Calculated properties

r2SCAN-D4//rev-vdW-DF2 run on gaseous BiF5 in the saturated vapor over solid BiF5, chain structure, space group I4/m, 1 formula unit per primitive cell (remark: the same calculation in rev-vdW-DF2 missed its lab check on differences between like compounds; melting and decomposition are ignored; the crystal's bond lengths may be wrong, to judge by measurements) finished: mole fraction at the temperature giving a vapor pressure of 1 Torr = 0.065
rev-vdW-DF2 run on gaseous AlC6H16N in the saturated vapor over solid Al2(NiPr2)2H4, crystalline molecular solid, C2/c symmetry, primitive-cell Z = 2 (remark: this method missed its lab check on differences between like compounds; melting and decomposition are ignored; this method overstates metal-organics' vapor pressures, on average over tenfold; this functional's sublimation energies depend on the pseudopotentials) finished: mole fraction at the temperature giving a vapor pressure of 1 Torr = 0.0032
rev-vdW-DF2 run on gaseous Hf2(acac)2(OiPr)6 in the saturated vapor over solid Hf2(acac)2(OiPr)6, molecular crystal, space group P-1, 1 formula unit per primitive cell, hypothetical packing copied from the Zr analogue (remark: this method missed its lab check on differences between like compounds; melting and decomposition are ignored; this method overstates metal-organics' vapor pressures, on average over tenfold; this functional's sublimation energies depend on the pseudopotentials) finished: mole fraction at the temperature giving a vapor pressure of 1 Torr = 1
r2SCAN+rVV10//rev-vdW-DF2 run on gaseous InC6H13O3 in the saturated vapor over solid In2(C4H7O3)2(Me)4 (C4H7O3 has SMILES COC(=O)C(C)[O-]), molecular crystal, space group P21 (remark: the same calculation in rev-vdW-DF2 missed its lab check on differences between like compounds; melting and decomposition are ignored) finished: mole fraction at the temperature giving a vapor pressure of 1 Torr = 0.00014
rev-vdW-DF2 run on gaseous Cd2Br4 in the saturated vapor over solid CdBr2, layered structure, space group P63mc, 2 formula units per primitive cell (remark: this method missed its lab check on differences between like compounds; melting and decomposition are ignored; this functional's sublimation energies depend on the pseudopotentials) finished: mole fraction at the temperature giving a vapor pressure of 1 Torr = 0.0028
rev-vdW-DF2 run on gaseous MgC12H20N2 in the saturated vapor over solid Mg2(C8H11N2)2(tBu)2 (C8H11N2 has SMILES CC(C)N=Cc1ccc[n-]1), molecular crystal, space group P-1, 1 formula unit per primitive cell (remark: this method missed its lab check on differences between like compounds; melting and decomposition are ignored; this method overstates metal-organics' vapor pressures, on average over tenfold; this functional's sublimation energies depend on the pseudopotentials) finished: mole fraction at the temperature giving a vapor pressure of 1 Torr = 0.91
r2SCAN+rVV10//rev-vdW-DF2 run on gaseous WC4F6O4 in the saturated vapor over solid W2(O2CCF3)4, molecules joined by long bonds, space group P-1, 1 formula unit per primitive cell, hypothetical packing copied from the Mo analogue (remark: the same calculation in rev-vdW-DF2 missed its lab check on differences between like compounds; melting and decomposition are ignored; a very soft mode may overstate the entropy and pressure) finished: mole fraction at the temperature giving a vapor pressure of 1 Torr = 1.9e-27